First-principles data

formula	symmetry	theory	result
Fe₄Cr₃	I4/mmm, tetragonal	r2SCAN meta-GGA	PDOS(EF) of chromium 3d orbitals per eV per atom of Cr 0.80; PDOS(EF) of iron 3d orbitals per eV per atom of Fe 1.03
GaNi₃Ta₂	P6₃/mmc, hexagonal	r2SCAN meta-GGA	PDOS(EF) of tantalum 5d orbitals per eV per atom of Ta 1.28; PDOS(EF) of nickel 3d orbitals per eV per atom of Ni 0.81; PDOS(EF) of gallium 4s orbitals per eV per atom of Ga 0.032; PDOS(EF) of gallium 4p orbitals per eV per atom of Ga 0.39